DFT results

Task: estimate the r2SCAN result for the Cu₂ThLiP₂(0001) surface [P3̄m1, trigonal].
Answer: E_vac − E_F 2.60 eV

Task: estimate the r2SCAN result for the Pd₂Hf(110) surface [I4/mmm, tetragonal].
Answer: E_vac − E_F 4.18 eV

Q: What does r2SCAN give for the Mg₂SmSi₂(110) surface [P4/mmm, tetragonal]?
A: The E_vac − E_F is 3.86 eV.

Q: What does r2SCAN give for the RhCaSi(210) surface [P2₁3, cubic]?
A: The E_vac − E_F is 3.68 eV.

Q: What does r2SCAN give for the Pa₃LaAs(001) surface [I4/mmm, tetragonal]?
A: The E_vac − E_F is 2.39 eV.

Task: estimate the r2SCAN result for the (110) surface of LaMgPd2 [Fm-3m].
Answer: E_vac − E_F 2.82 eV

Q: What does r2SCAN+rVV10 give for the (001) surface of Lu2Ir2Bi [I4/mmm]?
A: The E_vac − E_F is 4.92 eV.

Q: What does r2SCAN+rVV10 give for a (001)-oriented surface of zirconium silicon sulfide (ZrSiS) [P4/nmm, tetragonal]?
A: The E_vac − E_F is 4.81 eV.

Q: What does PBE give for the PaB₂(112̄0) surface [P6/mmm, hexagonal]?
A: The E_vac − E_F is 3.27 eV.

Task: estimate the r2SCAN+rVV10 result for the Rh₂LaBaSi₂(001) surface [Pmma, orthorhombic].
Answer: E_vac − E_F 2.55 eV

Task: estimate the r2SCAN+rVV10 result for the (10-10) surface of Ba3MgSe2S3 [P63/mcm].
Answer: E_vac − E_F 3.73 eV

Q: What does r2SCAN give for the SnAg₅Ac₂Rb(0001) surface [P6̄m2, hexagonal]?
A: The E_vac − E_F is 1.45 eV.

Q: What does r2SCAN give for the ZrKSe₂(101̄4) surface [R3̄m, rhombohedral]?
A: The E_vac − E_F is 2.89 eV.

Task: estimate the r2SCAN+rVV10 result for the VZrP(001) surface [Pnma, orthorhombic].
Answer: E_vac − E_F 3.89 eV

Task: estimate the PBE result for the fluorite-type cobalt disilicide(111) surface (no spin).
Answer: E_vac − E_F 5.08 eV
Experiment gives CoSi2 (Fm-3m) a work function of 4.4 eV.

Task: estimate the PBE result for the (101) surface of BaSi [Pnma].
Answer: E_vac − E_F 1.80 eV